Computed values

Crystal  System  Functional  Remark  Result
(101)-oriented alpha-cristobalite SiO2 with 4.9 Q3 Si-OH surface sites per nm²  band of the antisymmetric C-H stretch of CH3 bonded to C (the lower in wavenumber of 2 such; 2 modes per cell) at the reacting site after the step O-H* + Hf(MeCp)2Me(OMe) → O-Hf(MeCp)2(OMe)* + CH4, cell area 1.6 nm²  rev-vdW-DF2  not checked against measurements; the product may have lower forms  infrared band strength per cell for out-of-plane polarisation 0.4 km/mol
HfO2(-111) (monoclinic, hydroxylated, terminal OH 2.3/nm², bridging OH 2.3/nm²)  band of the O-H stretch of hydrogen-bonded OH bonded to two Hf (3 modes per cell) at the reacting site before the step O-H* + HfI4 → O-HfI3* + HI, cell area 1.3 nm²  DFT-PBEsol  not checked against measurements  infrared band strength per cell for out-of-plane polarisation 140 km/mol
H-terminated Si(110) (apart from the reaction site)  band of the symmetric Ge-H stretch of GeH3 bonded to Ge (one mode per cell) at the reacting site before the step GeH3* → GeH* + H2(g) (at two bonded surface atoms (Ge-GeH3 and Ge-H)), cell area 1.3 nm²  r²SCAN+rVV10  not checked against measurements; this method's intensities are noisy on Si and Ge, and weak ones by twofold or more  infrared band strength per cell for out-of-plane polarisation 44 km/mol
hydroxyl-terminated α-Al2O3(0001) (15.3 μ-OH/nm²)  band of the O-H stretch of hydrogen-bonded OH bonded to two Al (one mode per cell) at the reacting site before the step O-H* + Hf(OMe)4 → O-Hf(OMe)3* + MeOH, cell area 1.4 nm²  DFT-PBEsol  not checked against measurements  infrared band strength per cell for out-of-plane polarisation 0.3 km/mol
OH/H-terminated GaAs(110) (one OH on each surface Ga, one H on each surface As)  band of the bend of OH bonded to Ga (6 modes per cell), cell area 1.4 nm²  rev-vdW-DF2  not checked against measurements  infrared band strength per cell for out-of-plane polarisation 91 km/mol
clean Si0.25Ge0.75(001)-2×1  band of the bend of SiH bonded to two Ge and Si (2 modes per cell) at the reacting site after the step SiH2Cl2(g) → SiHCl2* + H* (at the two atoms of one dimer (bare Si and bare Si)), cell area 2.5 nm²  rev-vdW-DF2  not checked against measurements; the product may have lower forms  infrared band strength per cell for out-of-plane polarisation 0.8 km/mol
H-terminated Ge(110) (apart from the reaction site)  band of the twist of SiH2 bonded to C and Ge (mixed with the rock of CH3 bonded to Si; one mode per cell) at the reacting site after the step SiH3CH3(g) → SiH2CH3* + H* (at two bonded surface atoms (bare Ge and bare Ge)), cell area 1.4 nm²  r²SCAN+rVV10  not checked against measurements; this method's intensities are noisy on Si and Ge, and weak ones by twofold or more; the product may have lower forms  infrared band strength per cell for out-of-plane polarisation 0.8 km/mol
β-Si3N4(0001) with NH2 and NH coverages of 6.0 and 6.0 nm⁻²  band of the antisymmetric deformation of CH3 bonded to Si (2 modes per cell) at the reacting site after the step N-H* + SiMe2(NMe2)2 → N-SiMe(NMe2)2* + CH4, cell area 1.5 nm²  DFT-PBEsol  not checked against measurements; the product may have lower forms  infrared band strength per cell for out-of-plane polarisation 2.0 km/mol
clean GaN(0001)-2×2 with Ga adatoms  band of the antisymmetric stretch of H bonded to two Ga (mixed with the symmetric stretch of H bonded to two Ga; one mode per cell) at the reacting site after the step H2O(g) → OH* + H* (at an adatom and the nearest rest atom (bare Ga and bare Ga)), cell area 1.0 nm²  r²SCAN+rVV10  not checked against measurements; the product may have lower forms  infrared band strength per cell for out-of-plane polarisation 11 km/mol
hydroxylated MgO(111), with 13.1 bridging OH per nm²  band of the antisymmetric Mo-O stretch of O bonded to Mo (one mode per cell) at the reacting site after the step O-H* + MoO2Cl2 → O-MoO2Cl* + HCl, cell area 0.9 nm²  DFT-PBEsol  not checked against measurements; the product may have lower forms; rough, from few k-points  infrared intensity per cell, sum of the two in-plane polarizations 260 km/mol
a-Ta2O5 surface at a coverage of 4.7 OH/nm²  band of the bend of OH bonded to Ta (the highest in wavenumber of 3 such; one mode per cell), cell area 1.3 nm²  DFT-PBEsol  not checked against measurements; one small patch, and a learned potential made the glass; rough, from few k-points  infrared intensity per cell, sum of the two in-plane polarizations 73 km/mol